Simulation summary

According to r2SCAN+rVV10, the band of the O-H stretch of weakly hydrogen-bonded OH bonded to Si (the higher in wavenumber of 2 such; 3 modes per cell) at the reacting site before the step O-HfCl3* + Me2NNH2 → O-HfCl2(NHNMe2)* + HCl (earlier: HfCl4 binds at O-H and loses Cl as HCl) on low-cristobalite SiO2(101) (single-silanol coverage: 4.9 nm⁻²) (A_cell = 1.6 nm²) has a mean bond distance of the stretching bonds of 0.964 Å, a longitudinal interatomic force constant (Cartesian IFC) of the bond of 49.0 eV/Å² and a dHB(H···Cl/O) of 2.52 Å.